{"compound": "PbSi5(11-20)", "space_group": "P3m1, #156", "system": "4.0 Å film", "method": "DFT-PBEsol", "electron work function [eV]": 4.48}
{"compound": "Cu3Pt2(10-11)", "space_group": "R-3m, #166", "system": "4.6 Å film", "method": "DFT-PBEsol", "electron work function [eV]": 5.24}